Al solutes at the coherent Σ3 (112) twin, tilt axis [1-10], in bcc Mo (substitutional at Mo site, 1.37 solute atoms/nm²) was studied in LAK + Landauer transport (remark: the same calculation in r2SCAN missed its lab check on pure metals' clean boundaries; the solute hardly binds there; the solute's site lies off the boundary plane; may not be converged), where its Δγ<sub>GB</sub> (specific resistance change from the clean GB) equals 0.103 fΩ m², its resistance-area product equals 0.779 fΩ m², its average reflection probability R equals 47.3 % and its conductance per area from the Landauer formula equals 0.6075 ×10¹⁵ S/m².
manganese impurity at the Σ5 (210)[001] symmetric tilt boundary in fcc copper (substitutional at Cu site, 3.5 solute atoms/nm²) was studied in LDA + Landauer transport (remark: the same calculation in r2SCAN missed its lab check on pure metals' clean boundaries; what a magnetic solute adds depends strongly on the functional; may not be converged), where its Δγ<sub>GB</sub> (specific resistance change from the clean GB) equals 0.151 fΩ m², its resistance-area product equals 0.288 fΩ m², its average reflection probability R equals 25.0 % and its conductance per area from the Landauer formula equals 0.8696 ×10¹⁵ S/m².
Within PBEsol + Landauer transport, the hcp Ru (10-11)[1-210] symmetrical tilt grain boundary containing Ta (substitutional at Ru site, 7.6 solute atoms/nm²) (remark: the same calculation in r2SCAN missed its lab check on pure metals' clean boundaries; may not be converged) is found to have a Δγ<sub>GB</sub> (specific resistance change from the clean GB) of 0.422 fΩ m², a resistance-area product of 0.705 fΩ m², an average reflection probability R of 53.3 % and a conductance per area from the Landauer formula of 0.7558 ×10¹⁵ S/m².